DFT results

crystal & case & functional & remark & result \\
\hline
polar o-phase HfO$_2$ with Zr replacing 50% of the cations plane by plane, in adjacent cation planes normal to its a axis & stress-free, Hf16Zr16O64 cell, uniform polarization reversal with oxygen crossing the cation planes, through Pbcm & r2SCAN & not checked against measurements & energy barrier to polarisation reversal, ΔE$_b$ 161.7 meV per formula unit; energy of the switched state referenced to the as-built state, dopants staying on the same sites 0.0 meV per formula unit; half of the polarisation reversal 2P_s along the c-axis 68.3 μC/cm² \\
polar orthorhombic (Pca21) HfO2 with Ni on 6.25% of the cation sites and compensating vacancies on 3.12% of the O sites & stress-free, one quasi-random Hf30Ni2O62 cell, uniform polarization reversal with the polar and spacer layers swapping roles & r2SCAN & not checked against measurements; another path to the same state is lower & energy barrier to polarisation reversal, ΔE$_b$ 86.0 meV per formula unit \\
polar Pca2₁ ZrO$_2$ containing Ca on 3.12% of cation sites together with compensating O-site vacancies on 1.56% of O sites & (111) film at +3% biaxial strain, one quasi-random Zr31CaO63 cell, uniform polarization reversal with oxygen crossing the cation planes, through Pbcm & LDA & not checked against measurements & energy barrier to polarisation reversal, ΔE$_b$ 153.0 meV per formula unit; energy of the switched state referenced to the as-built state, dopants staying on the same sites -4.4 meV per formula unit; half of the polarisation reversal 2P_s along the c-axis 80.2 μC/cm² \\
polar Pca2₁ HfO$_2$ containing Ca on 3.12% of cation sites together with compensating O-site vacancies on 1.56% of O sites & (001) film at -1% biaxial strain, one quasi-random Hf31CaO63 cell, uniform polarization reversal with the polar and spacer layers swapping roles & PBEsol & not checked against measurements & energy barrier to polarisation reversal, ΔE$_b$ 73.6 meV per formula unit; energy of the switched state referenced to the as-built state, dopants staying on the same sites 21.2 meV per formula unit; half of the polarisation reversal 2P_s along the c-axis 53.2 μC/cm² \\
Sc-substituted wurtzite AlN (50% of all cation sites) with substitution limited to every second c-plane cation layer & stress-free, Al24Sc24N48 cell, lowest unconstrained path found for polarization reversal in 48 formula units & r2SCAN & not checked against measurements & energy barrier to polarisation reversal, ΔE$_b$ 80.9 meV per formula unit \\
polar o-Hf$_{0.5}$Zr$_{0.5}$O$_2$ co-doped with cation-site V (12.5%) and anion-site N (6.25%) & stress-free, one quasi-random Hf14Zr14V4O60N4 cell, lowest unconstrained path found for polarization reversal in 32 formula units & LDA & not checked against measurements & energy barrier to polarisation reversal, ΔE$_b$ 47.8 meV per formula unit \\
polar o-ZrO$_2$ co-doped with cation-site Gd (3.12%) and anion-site F (1.56%) & stress-free, one quasi-random Zr31GdO63F cell, uniform polarization reversal with oxygen crossing the cation planes, through Pbcm & r2SCAN & not checked against measurements & energy barrier to polarisation reversal, ΔE$_b$ 139.4 meV per formula unit; energy of the switched state referenced to the as-built state, dopants staying on the same sites -0.1 meV per formula unit; half of the polarisation reversal 2P_s along the c-axis 66.9 μC/cm² \\
polar orthorhombic (Pca21) HfO2 & (101) film at -1% biaxial strain, uniform polarization reversal with oxygen crossing the cation planes, through Pbcm & PBEsol & not checked against measurements & energy barrier to polarisation reversal, ΔE$_b$ 162.7 meV per formula unit; half of the polarisation reversal 2P_s along the c-axis 67.0 μC/cm² \\
magnesium-doped wurtzite ZnO (16.7% of cation sites) & (0001) film at -2% biaxial strain, one quasi-random Zn40Mg8O48 cell, lowest unconstrained path found for polarization reversal in 48 formula units & LDA & not checked against measurements & energy barrier to polarisation reversal, ΔE$_b$ 72.0 meV per formula unit \\
polar Pca2₁ ZrO$_2$ containing Sr on 3.12% of cation sites together with compensating O-site vacancies on 1.56% of O sites & (001) film at +3% biaxial strain, one quasi-random Zr31SrO63 cell, uniform polarization reversal with oxygen crossing the cation planes, through Pbcm & LDA & not checked against measurements & energy barrier to polarisation reversal, ΔE$_b$ 125.3 meV per formula unit; energy of the switched state referenced to the as-built state, dopants staying on the same sites -0.1 meV per formula unit; half of the polarisation reversal 2P_s along the c-axis 67.8 μC/cm² \\
La,Ti-codoped polar orthorhombic (Pca2_1) Hf$_{0.5}$Zr$_{0.5}$O$_2$ with La on 12.5% and Ti on 6.25% of the cation sites and compensating vacancies on 3.12% of the O sites & stress-free, one quasi-random Hf13Zr13La4Ti2O62 cell, uniform polarization reversal with oxygen crossing the cation planes, through Pbcm & r2SCAN+rVV10 & not checked against measurements; includes an atom's hop to another site & energy barrier to polarisation reversal, ΔE$_b$ 180.5 meV per formula unit; energy of the switched state referenced to the as-built state, dopants staying on the same sites 17.3 meV per formula unit; half of the polarisation reversal 2P_s along the c-axis 74.7 μC/cm² \\
wurtzite AlN with Cr on 8.33% of the cation sites & stress-free, one quasi-random Al44Cr4N48 cell, lowest unconstrained path found for polarization reversal in 48 formula units & HSE06 on r2SCAN+rVV10 geometries & not checked against measurements & energy barrier to polarisation reversal, ΔE$_b$ 87.2 meV per formula unit \\
lutetium-doped wurtzite AlN (4.17% of cation sites) & stress-free, one quasi-random Al46Lu2N48 cell, uniform polarization reversal through the layered hexagonal structure & LDA & not checked against measurements & energy barrier to polarisation reversal, ΔE$_b$ 182.7 meV per formula unit; energy of the switched state referenced to the as-built state, dopants staying on the same sites 0.0 meV per formula unit; half of the polarisation reversal 2P_s along the c-axis 133.0 μC/cm² \\
polar orthorhombic (Pca21) HfO2 with Lu on 6.25% of the cation sites and Ta on 6.25% of the cation sites & stress-free, one quasi-random Hf28Lu2Ta2O64 cell, uniform polarization reversal with oxygen crossing the cation planes, through Pbcm & LDA & not checked against measurements & energy barrier to polarisation reversal, ΔE$_b$ 162.1 meV per formula unit; energy of the switched state referenced to the as-built state, dopants staying on the same sites 0.1 meV per formula unit; half of the polarisation reversal 2P_s along the c-axis 67.3 μC/cm² \\
polar orthorhombic (Pca21) ZrO$_2$ with Sc on 6.25% of the cation sites and Nb on 6.25% of the cation sites & stress-free, one quasi-random Zr28Sc2Nb2O64 cell, uniform polarization reversal through the tetragonal structure & PBEsol & not checked against measurements & energy barrier to polarisation reversal, ΔE$_b$ 40.3 meV per formula unit; energy of the switched state referenced to the as-built state, dopants staying on the same sites -0.3 meV per formula unit; half of the polarisation reversal 2P_s along the c-axis 55.0 μC/cm² \\
polar orthorhombic (Pca21) HfO2 with uncompensated vacancies on 3.12% of the O sites & (001) film at 0% biaxial strain, Hf32O62 cell, uniform polarization reversal through the tetragonal structure & HSE06 on r2SCAN+rVV10 geometries & not checked against measurements & energy barrier to polarisation reversal, ΔE$_b$ 76.5 meV per formula unit \\
boron-doped wurtzite AlN (16.7% of cation sites) & (0001) film at +1% biaxial strain, one quasi-random Al40B8N48 cell, uniform polarization reversal through the layered hexagonal structure & HSE06 on r2SCAN+rVV10 geometries & not checked against measurements & energy barrier to polarisation reversal, ΔE$_b$ 324.5 meV per formula unit \\
wurtzite GaN co-doped with Mg (25% of cation sites) and Si (25% of cation sites) & stress-free, one quasi-random Ga24Mg12Si12N48 cell, lowest unconstrained path found for polarization reversal in 48 formula units & r2SCAN+rVV10 & not checked against measurements & energy barrier to polarisation reversal, ΔE$_b$ 109.6 meV per formula unit \\
wurtzite Ga0.75Sc0.25N with In on 12.5% of the cation sites & stress-free, one quasi-random Ga30Sc12In6N48 cell, lowest unconstrained path found for polarization reversal in 48 formula units & HSE06 on r2SCAN+rVV10 geometries & not checked against measurements & energy barrier to polarisation reversal, ΔE$_b$ 84.7 meV per formula unit \\
polar o-phase HfO$_2$ with Zr replacing 75% of the cations plane by plane, in adjacent cation planes normal to its a axis & stress-free, Zr24Hf8O64 cell, uniform polarization reversal with oxygen crossing the cation planes, through Pbcm & HSE06 on r2SCAN+rVV10 geometries & not checked against measurements & energy barrier to polarisation reversal, ΔE$_b$ 172.6 meV per formula unit \\
polar orthorhombic (Pca21) HfO2 with Mg on 3.12% of the cation sites and compensating vacancies on 1.56% of the O sites & (001) film at -3% biaxial strain, one quasi-random Hf31MgO63 cell, lowest unconstrained path found for polarization reversal in 32 formula units & r2SCAN & not checked against measurements; the path passes a structure below both polar states & energy barrier to polarisation reversal, ΔE$_b$ 27.0 meV per formula unit \\
polar o-phase of Hf$_{0.5}$Zr$_{0.5}$O$_2$ (Pca2₁) & (001) film at +1% biaxial strain, one quasi-random Hf16Zr16O64 cell, lowest unconstrained path found for polarization reversal in 32 formula units & LDA & not checked against measurements; the path passes a structure below both polar states; the saddle is unconfirmed & energy barrier to polarisation reversal, ΔE$_b$ 35.8 meV per formula unit \\
gallium-doped wurtzite Al$_{0.75}$Sc$_{0.25}$N (50% of cation sites) & stress-free, one quasi-random Ga24Sc12Al12N48 cell, lowest unconstrained path found for polarization reversal in 48 formula units & PBEsol & not checked against measurements & energy barrier to polarisation reversal, ΔE$_b$ 84.8 meV per formula unit \\
polar Pca2₁ ZrO$_2$ containing Sc on 6.25% of cation sites together with compensating O-site vacancies on 1.56% of O sites & (111) film at -1% biaxial strain, one quasi-random Zr30Sc2O63 cell, uniform polarization reversal with the polar and spacer layers swapping roles & r2SCAN & not checked against measurements & energy barrier to polarisation reversal, ΔE$_b$ 37.6 meV per formula unit; energy of the switched state referenced to the as-built state, dopants staying on the same sites 15.5 meV per formula unit; half of the polarisation reversal 2P_s along the c-axis 50.2 μC/cm² \\